Computed values

[PET-OMAD-S (machine-learned potential)] NiSc (Pm-3m): polycrystalline Poisson's ratio ν (Hill average) = 0.315, isotropic aggregate V_P = 5.528 km/s, aggregate shear-wave velocity V_S = 2.872 km/s, Debye temperature Θ_D from the average sound velocity = 386.3 K
[r2SCAN meta-GGA] Au2InGaS4 (I-4): lowest Γ-point phonon frequency excluding acoustic modes (imaginary reported as negative) = -44.12 cm^-1
[SCAN+rVV10] RhPt3 (P4/mmm): formation enthalpy = -0.04 eV/atom
[r2SCAN+rVV10] Sn2Ge3SeTe4 (R3m), (11-20) in-plane biaxial strain of -1.6%: strain perpendicular to the (11-20) plane = 0.775 %